DFT results

Task: estimate the HSE06 (partly with r2SCAN force constants) + T-matrix and Boltzmann transport result for an Y dopant on a Si site in 4H-silicon carbide [#186] (4H polytype, quasicubic silicon site, -1 charge state, defect density 1 × 10²⁰ cm⁻³, relaxation time approximation at 300 K without phonon-electron scattering) (remark: the same calculation in r2SCAN missed its lab check on dopants that give free carriers; the defect's scattering is probably a little low; from a small supercell, whose images affect the defect strongly).
Answer: frequency up to which the spectral thermal conductivity integrates to 50% of κ_lat 2.6 THz and phonon mean free path at 50% cumulative thermal conductivity 870 nm

Task: estimate the r2SCAN + T-matrix and Boltzmann transport result for a Cr dopant on a Zn site in rhombohedral indium gallium zinc oxide [#160] (ordered host, defect charge +2, spin moment 2 μ_B per defect, carrier scattering of phonons omitted, defect density 1E20/cm³, 300 K, single-mode RTA) (remark: this method missed its lab check on dopants that give free carriers; the defect's scattering is probably a little low; leaves out scattering by the defect's spin or reorientation; the real, disordered material conducts heat much less well).
Answer: frequency up to which the spectral thermal conductivity integrates to 50% of κ_lat 1.5 THz and phonon mean free path at 50% cumulative thermal conductivity 230 nm

Task: estimate the r2SCAN + T-matrix and Boltzmann transport result for In on B's site in zinc-blende BP [F-43m] (neutral, 1e20 defects/cm³, 300 K, relaxation-time approximation) (remark: this method missed its lab check).
Answer: frequency up to which the spectral thermal conductivity integrates to 50% of κ_lat 5.8 THz and phonon mean free path at 50% cumulative thermal conductivity 95 nm

Q: What does r2SCAN + T-matrix and Boltzmann transport give for a H dopant on an O site in monoclinic hafnium oxide (three-coordinate oxygen site, charge state +1, defect density 1 × 10^20 cm^-3, at 300 K, within the RTA, without electron-phonon scattering) (remark: this method missed its lab check on dopants that give free carriers; the defect's scattering is probably a little low; the host's anharmonic force constants fit less well than usual)?
A: The frequency up to which the spectral thermal conductivity integrates to 50% of κ_lat is 2.2 THz and the phonon mean free path at 50% cumulative thermal conductivity is 39 nm.

Task: estimate the HSE06 (partly with r2SCAN force constants) + T-matrix and Boltzmann transport result for Ca on In's site in zinc-blende InP [F-43m] (charge -1, no free-carrier scattering, 1e20 defects/cm³, 300 K, relaxation-time approximation) (remark: the same calculation in r2SCAN missed its lab check on dopants that give free carriers; the defect's scattering is probably a little low).
Answer: frequency up to which the spectral thermal conductivity integrates to 50% of κ_lat 1.2 THz and phonon mean free path at 50% cumulative thermal conductivity 280 nm

Q: What does r2SCAN + T-matrix and Boltzmann transport give for F on As's site in cubic BAs [F-43m] (neutral, F relaxed off the site, 1e20 defects/cm³, 300 K, relaxation-time approximation) (remark: this method missed its lab check)?
A: The frequency up to which the spectral thermal conductivity integrates to 50% of κ_lat is 1.8 THz and the phonon mean free path at 50% cumulative thermal conductivity is 590 nm.

Q: What does r2SCAN + T-matrix and Boltzmann transport give for La at a substitutional site in cubic carbon [#227] (charge state -1, free-carrier scattering neglected, defect concentration 1 × 10²⁰ cm⁻³, T = 300 K, RTA) (remark: this method missed its lab check on dopants that give free carriers)?
A: The frequency up to which the spectral thermal conductivity integrates to 50% of κ_lat is 12 THz and the phonon mean free path at 50% cumulative thermal conductivity is 130 nm.

Q: What does r2SCAN + T-matrix and Boltzmann transport give for Pt on Si's site in diamond cubic Si [Fd-3m] (charge +1, 1 unpaired electron, no free-carrier scattering, 1e20 defects/cm³, 300 K, relaxation-time approximation) (remark: this method missed its lab check on dopants that give free carriers; leaves out scattering by the defect's spin or reorientation; rough, as its electronic state depends on the k-points)?
A: The frequency up to which the spectral thermal conductivity integrates to 50% of κ_lat is 4.0 THz and the phonon mean free path at 50% cumulative thermal conductivity is 56 nm.

Q: What does r2SCAN + T-matrix and Boltzmann transport give for Re on Ge's site in zinc-blende GeSi [F-43m] (ordered model, charge -1, no free-carrier scattering, 1e20 defects/cm³, 300 K, relaxation-time approximation) (remark: this method missed its lab check on dopants that give free carriers; the real, disordered material conducts heat much less well)?
A: The frequency up to which the spectral thermal conductivity integrates to 50% of κ_lat is 1.6 THz and the phonon mean free path at 50% cumulative thermal conductivity is 490 nm.

Q: What does PBEsol (partly with r2SCAN force constants) + T-matrix and Boltzmann transport give for H at an interstitial site in wurtzite beryllium oxide (charge state -1, free-carrier scattering neglected, defect concentration 1 × 10²⁰ cm⁻³, T = 300 K, RTA) (remark: the same calculation in r2SCAN missed its lab check on dopants that give free carriers; the defect's scattering is probably a little low)?
A: The frequency up to which the spectral thermal conductivity integrates to 50% of κ_lat is 6.9 THz and the phonon mean free path at 50% cumulative thermal conductivity is 92 nm.

Q: What does HSE06 (partly with r2SCAN force constants) + T-matrix and Boltzmann transport give for O at an interstitial site in α-gallium nitride (neutral defects, 1 × 10²⁰ cm⁻³, 300 K, RTA) (remark: the same calculation in r2SCAN missed its lab check)?
A: The frequency up to which the spectral thermal conductivity integrates to 50% of κ_lat is 3.8 THz and the phonon mean free path at 50% cumulative thermal conductivity is 130 nm.

Task: estimate the r2SCAN + T-matrix and Boltzmann transport result for a C dopant on a B site in cubic boron nitride (neutral charge state, 1 unpaired electron, defect concentration 1 × 10²⁰ cm⁻³, T = 300 K, RTA) (remark: this method missed its lab check; leaves out scattering by the defect's spin or reorientation).
Answer: frequency up to which the spectral thermal conductivity integrates to 50% of κ_lat 8.6 THz and phonon mean free path at 50% cumulative thermal conductivity 350 nm

Task: estimate the HSE06 (partly with r2SCAN force constants) + T-matrix and Boltzmann transport result for a Sn dopant on a P site in zinc-blende gallium phosphide (charge state -1, free-carrier scattering neglected, defect concentration 1 × 10²⁰ cm⁻³, T = 300 K, RTA) (remark: the same calculation in r2SCAN missed its lab check on dopants that give free carriers; the defect's scattering is probably a little low).
Answer: frequency up to which the spectral thermal conductivity integrates to 50% of κ_lat 1.4 THz and phonon mean free path at 50% cumulative thermal conductivity 500 nm

Task: estimate the PBEsol (partly with r2SCAN force constants) + T-matrix and Boltzmann transport result for Cr on In's site in bixbyite In2O3 [Ia-3] (C2-symmetric In site, charge +1, 2 unpaired electrons, no free-carrier scattering, 1e20 defects/cm³, 300 K, relaxation-time approximation) (remark: the same calculation in r2SCAN missed its lab check on dopants that give free carriers; the defect's scattering is probably a little low; leaves out scattering by the defect's spin or reorientation).
Answer: frequency up to which the spectral thermal conductivity integrates to 50% of κ_lat 1.5 THz and phonon mean free path at 50% cumulative thermal conductivity 130 nm

Task: estimate the PBEsol (partly with r2SCAN force constants) + T-matrix and Boltzmann transport result for B at an interstitial site in periclase (magnesium oxide) (charge state +3, free-carrier scattering neglected, defect concentration 1 × 10²⁰ cm⁻³, T = 300 K, RTA) (remark: the same calculation in r2SCAN missed its lab check on dopants that give free carriers; the defect's scattering is probably a little low).
Answer: frequency up to which the spectral thermal conductivity integrates to 50% of κ_lat 5.2 THz and phonon mean free path at 50% cumulative thermal conductivity 31 nm

Q: What does PBEsol (partly with r2SCAN force constants) + Boltzmann transport (3- and 4-phonon and isotope scattering) give for rutile GeO2 [P42/mnm] (300 K, relaxation-time approximation)?
A: The frequency up to which the spectral thermal conductivity integrates to 10% of κ_lat is 1.1 THz, the frequency up to which the spectral thermal conductivity integrates to 50% of κ_lat is 4.0 THz and the frequency up to which the spectral thermal conductivity integrates to 90% of κ_lat is 9.1 THz.

Q: What does PBEsol (partly with r2SCAN force constants) + T-matrix and Boltzmann transport give for an As dopant on a Zn site in zincite (zinc oxide) (charge state +1, free-carrier scattering neglected, defect concentration 1 × 10²⁰ cm⁻³, T = 300 K, RTA) (remark: the same calculation in r2SCAN missed its lab check on dopants that give free carriers; the defect's scattering is probably a little low; rough, as an atom is too loosely held to be harmonic; rough, as it relaxed to another structure than r2SCAN's; that move may be an artifact of one k-point)?
A: The frequency up to which the spectral thermal conductivity integrates to 50% of κ_lat is 2.9 THz and the phonon mean free path at 50% cumulative thermal conductivity is 20 nm.

Task: estimate the r2SCAN + T-matrix and Boltzmann transport result for a C dopant on an Al site in zinc-blende aluminum phosphide (charge state +1, free-carrier scattering neglected, defect concentration 1 × 10²⁰ cm⁻³, T = 300 K, RTA) (remark: this method missed its lab check on dopants that give free carriers; the defect's scattering is probably a little low).
Answer: frequency up to which the spectral thermal conductivity integrates to 50% of κ_lat 2.4 THz and phonon mean free path at 50% cumulative thermal conductivity 410 nm

Q: What does r2SCAN + T-matrix and Boltzmann transport give for O on As's site in zinc-blende GaAs [F-43m] (neutral, 1 unpaired electron, O relaxed off the site, 1e20 defects/cm³, 300 K, relaxation-time approximation) (remark: this method missed its lab check; leaves out scattering by the defect's spin or reorientation)?
A: The frequency up to which the spectral thermal conductivity integrates to 50% of κ_lat is 1.4 THz and the phonon mean free path at 50% cumulative thermal conductivity is 110 nm.

Q: What does HSE06 (partly with r2SCAN force constants) + Boltzmann transport (3- and 4-phonon and isotope scattering) give for zinc-blende CdTe [F-43m] (300 K, relaxation-time approximation)?
A: The frequency up to which the spectral thermal conductivity integrates to 10% of κ_lat is 0.28 THz, the frequency up to which the spectral thermal conductivity integrates to 50% of κ_lat is 0.76 THz and the frequency up to which the spectral thermal conductivity integrates to 90% of κ_lat is 1.8 THz.

Task: estimate the r2SCAN + T-matrix and Boltzmann transport result for a Hf dopant on an Al site in corundum (alumina) (charge state +1, free-carrier scattering neglected, defect concentration 1 × 10²⁰ cm⁻³, T = 300 K, RTA) (remark: this method missed its lab check on dopants that give free carriers; the defect's scattering is probably a little low; may not be converged in the phonon mesh).
Answer: frequency up to which the spectral thermal conductivity integrates to 50% of κ_lat 5.6 THz and phonon mean free path at 50% cumulative thermal conductivity 27 nm

Task: estimate the HSE06 (partly with r2SCAN force constants) + T-matrix and Boltzmann transport result for a Mg dopant on an Al site in wurtzite aluminum nitride [#186] (charge state -1, free-carrier scattering neglected, defect concentration 1 × 10²⁰ cm⁻³, T = 300 K, RTA) (remark: the same calculation in r2SCAN missed its lab check on dopants that give free carriers; the defect's scattering is probably a little low).
Answer: frequency up to which the spectral thermal conductivity integrates to 50% of κ_lat 4.5 THz and phonon mean free path at 50% cumulative thermal conductivity 390 nm

Q: What does r2SCAN + Boltzmann transport (3- and 4-phonon and isotope scattering) give for w-indium nitride (at 300 K within the relaxation time approximation)?
A: The frequency up to which the spectral thermal conductivity integrates to 10% of κ_lat is 0.75 THz, the frequency up to which the spectral thermal conductivity integrates to 50% of κ_lat is 2.6 THz and the frequency up to which the spectral thermal conductivity integrates to 90% of κ_lat is 4.8 THz.

Task: estimate the PBEsol (partly with r2SCAN force constants) + T-matrix and Boltzmann transport result for a N dopant on an O site in monoclinic gallium oxide (threefold-coordinated O site with two tetrahedral Ga neighbors, +1 charge state, N displaced off-site, free-carrier scattering neglected, defect concentration 1×10²⁰ cm⁻³, T = 300 K, RTA) (remark: the same calculation in r2SCAN missed its lab check on dopants that give free carriers; the defect's scattering is probably a little low).
Answer: frequency up to which the spectral thermal conductivity integrates to 50% of κ_lat 2.1 THz and phonon mean free path at 50% cumulative thermal conductivity 82 nm